{"compound": "Se4SnTi", "system": "two-dimensional crystal", "method": "GGA-PBEsol", "N(E) within ~0.2 eV of E_F [states/eV per atom]": 0.207}